Task: estimate the r²SCAN result for P42/nmc tetragonal Hf0.5Zr0.5O2, Sr on 6.25% of cation sites, compensating O vacancies on 3.12% of O sites (clamped to the polar phase's (111) plane at +2% biaxial strain, in its own lowest orientation, one quasi-random Hf15Zr15Sr2O62 cell) (remark: the same calculation in r2SCAN+rVV10 missed its lab check; the tetragonal cell is distorted, and is tetragonal only on average).
Answer: energy difference from the polar Pca2_1 film, E − E_film(Pca2_1) -12.1 meV per formula unit

Task: estimate the LDA result for Hf0.5Zr0.5O2 in the monoclinic P21/c phase (clamped to the polar phase's (011) plane at -1% biaxial strain, in its own lowest orientation, one quasi-random Hf16Zr16O64 cell) (remark: not checked against measurements).
Answer: energy difference from the polar Pca2_1 film, E − E_film(Pca2_1) 21.2 meV per formula unit

Task: estimate the GGA-PBEsol result for monoclinic (P21/c) Hf0.5Zr0.5O2 with Ti on 12.5% of the cation sites (clamped to the polar phase's (001) plane at -2% biaxial strain, in its own lowest orientation, one quasi-random Hf14Zr14Ti4O64 cell) (remark: not checked against measurements).
Answer: energy difference from the polar Pca2_1 film, E − E_film(Pca2_1) -54.3 meV per formula unit

Q: What does HSE06 on r²SCAN+rVV10 geometries give for P42/nmc tetragonal ZrO2, Ga on 12.5% of cation sites, compensating O vacancies on 3.12% of O sites (clamped to the polar phase's (111) plane at 0% biaxial strain, in its own lowest orientation, one quasi-random Zr28Ga4O62 cell) (remark: the same calculation in r2SCAN+rVV10 missed its lab check; the polar phase is strongly distorted; the tetragonal cell is distorted, and is tetragonal only on average)?
A: The energy difference from the polar Pca2_1 film, E − E_film(Pca2_1) is -25.5 meV per formula unit.

Q: What does HSE06 on r²SCAN+rVV10 geometries give for the antipolar Pbca phase of Hf0.5Zr0.5O2 with Ba substituted on 6.25% of the cation sites and 3.12% of the O sites vacant for charge compensation (clamped to the polar phase's (111) plane at -2% biaxial strain, in its own lowest orientation, one quasi-random Hf15Zr15Ba2O62 cell) (remark: not checked against measurements)?
A: The energy difference from the polar Pca2_1 film, E − E_film(Pca2_1) is -34.4 meV per formula unit.

Task: estimate the r²SCAN+rVV10 result for Gd-doped monoclinic HfO2 (P21/c) with Gd on 6.25% of cation sites and charge-compensating vacancies on 1.56% of O sites (clamped to the polar phase's (001) plane at 0% biaxial strain, in its own lowest orientation, one quasi-random Hf30Gd2O63 cell) (remark: not checked against measurements).
Answer: energy difference from the polar Pca2_1 film, E − E_film(Pca2_1) -20.1 meV per formula unit

Task: estimate the LDA result for HfO2 in the monoclinic P21/c phase (clamped to the polar phase's (101) plane at +3% biaxial strain, in its own lowest orientation) (remark: not checked against measurements).
Answer: energy difference from the polar Pca2_1 film, E − E_film(Pca2_1) -58.5 meV per formula unit

Task: estimate the GGA-PBEsol result for antipolar o-ZrO2 (Pbca) with uncompensated V_O on 3.12% of O sites (clamped to the polar phase's (001) plane at -2% biaxial strain, in its own lowest orientation, Zr32O62 cell) (remark: not checked against measurements).
Answer: energy difference from the polar Pca2_1 film, E − E_film(Pca2_1) -38.7 meV per formula unit